We ran r2SCAN with HSE06 band edges on Ge-site Sb in ordered BeGeAs₁.₅P₀.₅ (#5) and found that its no-phonon line energy for hole trapping by the defect in charge state 0 is 1.14 eV, its dFC (hole capture, initial charge state 0) is 0.17 eV, its mean phonon energy ħω for hole capture at q = 0 is 31 meV, its lower bound on the electron–phonon coupling strength (Huang–Rhys S) for hole capture at defect charge 0 is 5.5, its classical barrier for nonradiative hole capture in charge state 0 is 1.39 eV and its vertical emission energy for radiative hole capture by the 0 state is 0.97 eV.
We ran r2SCAN with HSE06 band edges on SrSi₇N₁₀ (#7) and found that its n-type Fermi-level limit below the conduction band edge is 1.01 eV.
We ran r2SCAN with HSE06 band edges on S vacancy in La3BeAlS7 (P63) (site 6c at 0.11 0.59 0.28) (remark: further charges may be stable) and found that its free-to-bound emission linewidth at 300 K (hole capture in charge state +1) is 0.45 eV.
When a defect pair of O-site N and Mg-site Sc in MgO is calculated with PBE0, the (2+/1+) level relative to the valence band maximum is 0.78 eV and the (1+/0) level relative to the valence band maximum is 1.90 eV.
We ran r2SCAN with HSE06 band edges on Sb on Na's site in Na3SbO3 (I-43m) and found that its no-phonon line energy for hole trapping by the defect in charge state 0 is 2.05 eV, its dFC (hole capture, initial charge state 0) is 1.02 eV, its mean phonon energy ħω for hole capture at q = 0 is 34 meV, its lower bound on the electron–phonon coupling strength (Huang–Rhys S) for hole capture at defect charge 0 is 30.4, its classical barrier for nonradiative hole capture in charge state 0 is 0.26 eV and its vertical emission energy for radiative hole capture by the 0 state is 1.03 eV.
When Cu₂ZnSnSe₄ (#121) is calculated with r²SCAN, the minimum Cu–Se interatomic distance is 2.41 Å, the minimum Zn–Se interatomic distance is 2.47 Å and the minimum Sn–Se interatomic distance is 2.59 Å.
When the rock-salt NbC(111) surface (#225) (top layer half a plane of Nb, then C) is calculated with r²SCAN, the surface energy σ is 3.49 J/m^2. When NbC (Fm-3m) is measured, the mean surface energy is 2.35 J/m².
When the BaMoOF₄(010) surface (#57) (top layer 3 F, then Ba) is calculated with r2SCAN+U, the surface energy σ is 0.36 J/m^2.
We ran r2SCAN with HSE06 band edges on Pr on Sr's site in SrAl2O4 (P21) (site 2a at 0.2 0 0.03) (remark: further charges may be stable) and found that its number of unpaired non-4f electrons (q = +1) is 0.00 and its number of unpaired non-4f electrons (q = 0) is 1.
We ran r²SCAN on the (0001) surface of Au5Sn (R32) (ending in Au2Sn over 3 Au and, on the other side, ending in 3 Au over Au2Sn) and found that its mean surface energy γ is 0.74 J/m^2 and its tensile surface stress averaged over both faces and all in-plane directions is 3.2 N/m.
When Ge vacancy in alpha-quartz GeO2 (P3121) is calculated with HSE (remark: v_Ge can rearrange into a lower defect; shallow levels aren't counted), the highest charge state in which the defect is stable is 0 e.
We ran HSE on Cu on C's site in 3C-SiC (F-43m) (remark: further charges may be stable) and found that its (3+/2+) level relative to the valence band maximum is 1.17 eV, its (3+/2+) level's depth below the conduction band minimum is 1.06 eV, its (2+/1+) level relative to the valence band maximum is 1.38 eV, its (2+/1+) level's depth below the conduction band minimum is 0.85 eV, its (1+/0) level relative to the valence band maximum is 1.79 eV and its (1+/0) level's depth below the conduction band minimum is 0.44 eV.
We ran r²SCAN on interstitial S (Sᵢ) diffusion in Y₂O₃ (bixbyite, doubly negative) (remark: In r2SCAN a form with the displaced host atom further from the guest, or the host further rearranged, lies up to 1.1 eV below the lowest compact form; this method missed its lab check) and found that its migration energy barrier for 3D percolation is 1.69 eV.
We ran HSE on O-site F in GeO (#29) (remark: further charges may be stable) and found that its (1+/1-) level relative to the valence band maximum is 1.63 eV and its (1+/1-) level's depth below the conduction band minimum is 1.08 eV.
When interstitial Li (Liᵢ) diffusion in GaN (singly positive) is calculated with HSE (remark: this method missed its lab check), the barrier height for migration in the [0 0 1] direction is 1.18 eV.
We ran r²SCAN on hole self-trapping in AgCuIn₂S₄ (#121) (remark: no self-trapped carrier was found) and found that its EST is 0.00 eV.
We ran HSE on the (010) surface of Cu3PSe4 (Pmn21) (ending in Cu2Se2 over PSe, from the bulk band edges) and found that its electron affinity (EA) is 4.21 eV.
When O-site Cl in Pb₂(SO₄)F₂ (#15) (Wyckoff position 8f (0.09, 0.36, 0.29), at the chemical potential limit most favorable to the defect) is calculated with r2SCAN with HSE06 band edges (remark: further charges may be stable), the defect formation energy of the +1 charge state for EF at the valence band edge is -0.11 eV and the defect formation energy of the -1 charge state for EF at the valence band edge is 4.36 eV.
When O migration by the interstitial mechanism in BN (hexagonal, charge -2) is calculated with HSE (remark: this method missed its lab check), the hopping barrier within the (0 0 1) plane is 0.34 eV.
We ran DD-RSH-CAM on the H interstitial in Ba₂Bi₂O₇ (#74) and found that its (1+/0) level relative to the valence band maximum is 2.29 eV and its (1+/0) level's depth below the conduction band minimum is 0.01 eV.
We ran r2SCAN with HSE06 band edges on Si-site Mg in Si₂ON₂ (#36) (in the growth limit that most favours this defect) and found that its defect formation energy of the +4 charge state for EF at the valence band edge is 5.14 eV, its defect formation energy of the +2 charge state for EF at the valence band edge is 5.70 eV, its defect formation energy of the 0 charge state for EF at the valence band edge is 6.41 eV, its defect formation energy of the -1 charge state for EF at the valence band edge is 7.24 eV and its defect formation energy of the -2 charge state for EF at the valence band edge is 9.76 eV.
We ran r2SCAN with HSE06 band edges on the O vacancy in Zn₂AlO₂N (#36) (remark: further charges may be stable) and found that its full width at half maximum of the emission band at 300 K for electron capture at charge +2 is 0.56 eV.
We ran r²SCAN on the random-alloy phase of La₀.₅Sr₀.₅Pd₂Ge₂ (#139) and found that its heat of mixing is 5.9 meV/atom, its enthalpic interaction parameter is 0.117 eV per shared site, its theoretical density is 7.96 g/cm3 and its volume in excess of the Vegard's law prediction is -0.1 %.
We ran r²SCAN on Na migration by the interstitial mechanism in LaAlO3 (rhombohedral, charge +1) (remark: this method missed its lab check) and found that its migration energy barrier for 3D percolation is 1.14 eV.